Calculated properties

pyrite-type PbO$_2$ (Pa$\bar{3}$), Sn on the Pb site, 1 of 16 replaced; r²SCAN+rVV10; substitution energy -2.49 eV
NbHf$_3$N$_4$ (R$\bar{3}$m), (11$\bar{2}$0)-oriented surface, 4.7-Å-thick slab; r²SCAN+rVV10; density of electronic states g(E) within roughly 0.2 eV on either side of the Fermi level 0.689 states/eV per atom